DFT results

crystal, symmetry, functional, remark, magnetic moment [μB per atom]
Tl2Ga4O9, P3c1, r2SCAN, -, 0.00
TiSi35C36, P3m1, HSE06+D3, -, 0.00
K4F3, R-3m, r2SCAN, -, 0.00
SrCd2As2, Pnma, r2SCAN+rVV10, -, 0.00
TbLuBr3, C2/m, r2SCAN+rVV10, 4f moments left out, 0.00
Sn2(CN2)3, R3c, r2SCAN, -, 0.00
Al5Si18C20PN4, P1, HSEsol, -, 0.00
CsRe2O6, Cmmm, r2SCAN, -, 0.00